Computed values

At the DFT (r2SCAN) level, Ca2MgSn9 (P4/mmm, no. 123) shows a quadrupole coupling size (Mg) of 0.331 MHz and a highest NQR line (Mg) of 0.099 MHz.